Simulation summary

HSE predicts that a cubic AlSb(110)/tetragonal AgAlTe$_2$(110) junction, lattice match 3 (remark: this method missed its lab check) has a valence band discontinuity ΔE$_v$ (positive if higher in AlSb) of 0.51 eV and a conduction band discontinuity ΔE$_c$ (positive if higher in AlSb) of 0.10 eV.

a dielectric-dependent hybrid+SOC gives β-Al0.75Ga1.25O3/β-Al0.25In0.25Ga1.5O3 on β-Ga2O3(−201) (remark: this method failed a lab check: barrier for holes) a valence band discontinuity ΔE$_v$ (positive if higher in β-Al$_{0.75}$Ga$_{1.25}$O$_3$) of -0.223 eV.

r²SCAN predicts that TiCu2Al on β-Ga2O3(100) has an interface energy E$_{int}$ of -1.36 J/m^2.

r²SCAN+rVV10 gives hexagonal CaAgAs(10$\bar{1}$0) on top of monoclinic As$_2$Te$_3$(001) an interfacial work of separation of 0.87 J/m^2, a minimum distance across the interface d$_{min}$ of 2.46 Å and an interface dipole potential step ΔV of -1.61 eV.